Computed values

* IrTi4Zn (P4/mmm): DFT-r2SCAN formation energy -0.49 eV per atom
* Mo2Rh (Fd-3m): PBEsol+SOC density of states within about 0.2 eV of the Fermi level 0.676 states/eV per atom
* AlAuHf (F-43m): DFT-r2SCAN volume 20.2 Å³ per atom
* ZrAuInSn (Pmmm): LDA+SOC (remark: doubtful: it includes the strain energy of another functional's geometry) formation energy -0.43 eV per atom
* GeN2Na2 (I4/mmm): PBEsol+SOC calculated band gap 0.47 eV
* B5CZr6 (P4/mmm): r2SCAN+rVV10 calculated band gap 0.00 eV
* Au4ScY (C2/m): DFT-HSE06 density of states within about 0.2 eV of the Fermi level 0.298 states/eV per atom
* Ca2CoO3 (P-3m1), with the lattice vectors of Ca2MnO3: PBEsol+DMFT largest lasting moment of a d shell in the paramagnet 2.901 μB, largest instantaneous moment of a d shell 2.920 μB